Computed values

Compound & Space group & Method & Remark & Mixing energy relative to Ti$_{2}$FeIr$_{2}$PdZn$_{2}$ and Ti$_{2}$FeIr$_{2}$PdGa$_{2}$ in the P$\bar{4}$m2 structure [meV/atom] \\
\hline
Ti2FeIr2PdZnGa & I212121 & HISS & doubtful: it includes the strain energy of another functional's geometry & -91.73 \\
orthorhombic Ti$_{4}$Fe$_{2}$Ir$_{4}$Pd$_{2}$Zn$_{3}$Ga & Fmm2 & HSE06 hybrid DFT & doubtful: it includes the strain energy of another functional's geometry & -18.30 \\